DFT results

AlB7N4P4 in #8, sheet, 2 layers | r2SCAN+D3(BJ) (remark: doubtful) | energy of cleavage 0.46 J/m²
PtSe2 in #166, sheet, 3 layers | r2SCAN+rVV10 | energy of cleavage 0.37 J/m²
Bi2Sb4SeTe8 in Cm, sheet, 1 layer | HSE06+D3 | energy of cleavage 0.26 J/m²
Ca2FeO3Br in #129, sheet, 1 layer | r2SCAN+rVV10 (remark: not the ground state) | energy of cleavage 0.30 J/m²